According to WC, Co₄NiCu₂ (space group R3m, No. 160) has a net moment of 1.0 μB per atom.
At the DFT (r2SCAN) level, a neutral aluminum monovacancy in In₂GaAlN₄ (space group Amm2, No. 38) (32-atom cell, from the pure elements) (remark: doubtful: the cell, or its vacuum, may be too small for this result) shows a defect formation energy of 8.7 eV.
At the DFT-LDA level, Co substituting for Ta in Ta2GaC MAX phase (space group P63/mmc) (1 in 16) shows a density of states within about 0.4 eV of the Fermi level of 0.404 states/eV per atom.
According to DFT (PBEsol), Sc₂SiGeO₇ (space group P2₁, No. 4) has a hole mass (harmonic mean over directions) of 1.725 m_e and an energy of mixing from Sc2Si2O7 and Sc2Ge2O7 in the P21/c structure of 5.274 meV/atom.
According to DFT (r2SCAN), HgZn₂S₃ (space group R3m, No. 160) has a calculated smallest direct gap of 1.133 eV.
At the SOGGA level, a tellurium-on-chlorine substitution (site 2 of 2) in Cs₂ZrI₃Cl₃ (space group Fmm2, No. 42) (8.33% Te) shows a calculated gap between filled and empty levels of 0.415 eV.
According to hybrid DFT (HSE06), Ca2ZnO3 (space group Immm) has a volume of 12 Å³ per atom.
According to BEEF-vdW, a bismuth-on-polonium substitution in YPo (space group Fm-3m, No. 225) (6.25% Bi) has a density of states within about 0.4 eV of the Fermi level of 0.708 states/eV per atom.
At the r2SCAN+D3(BJ) level, a sheet of Sn3ZnO4 (space group Amm2) (3 layers) (remark: doubtful) shows a mean electron mass of 0.79 electron masses.
At the DFT (PBEsol) level, Y3Fe2B2N3 (space group I4/mmm) shows a density of states within about 0.2 eV of the Fermi level of 0.257 states/eV per atom, a spin polarisation near the Fermi level of -29.67 %, a shear modulus (Hill average) of 115.9 GPa, a Young's modulus (Hill average) of 290.9 GPa, an elastic constant C11 of 311.5 GPa and an elastic constant C12 of 178.0 GPa.
At the DFT (r2SCAN) level, a molybdenum-on-cobalt substitution in Heusler TiCo₂Al (space group Fm-3m, No. 225) (1 in 16) (remark: doubtful) shows a lattice constant a of 5.828 Å, a mean distance from the doped site to its 8 nearest neighbours of 2.563 Å and a change in volume per atom of 1.477 %.
At the r2SCAN+SOC level, a neutral titanium monovacancy in HfTi₄N₄ (space group I4/m, No. 87) (36-atom cell) shows a density of states within about 0.4 eV of the Fermi level of 0.403 states/eV per atom.